Computed values

According to r2SCAN+rVV10, the etch step (*Si)2(*SiCl)Si• + COF2(g) → (*Si)2(*SiCl)SiF + COF(g) (the dangling bond taking F from COF2) on Si(100)-2×1 with the dangling bond of every dimer atom saturated by one Cl (supercell cross-section 1.18 nm²) has a transition-state shift in the cell's outward dipole moment, referenced to the surface before the step of 0.06 e Å, a Hirshfeld partial charge on the reacting silicon in the transition state of 0.09 e, a Hirshfeld partial charge on the reacting carbon in the transition state of 0.30 e and a Hirshfeld partial charge on the reacting fluorine in the transition state of -0.12 e.